Calculations on Cr₂MoCo₅ (Cmmm, No. 65) with PET-OMat-S (machine-learned potential) (remark: doubtful: the cell and its end members may not have kept one structure) yield an energy of mixing from Cr3Co5 and Mo3Co5 in the Cmmm structure of 26.96 meV/atom.

Calculations on CrMo₂Co₅ (Cmmm, No. 65) with optB88-vdW (remark: doubtful: it includes the strain energy of another functional's geometry) yield an energy of mixing from Cr3Co5 and Mo3Co5 in the Cmmm structure of -42.80 meV/atom.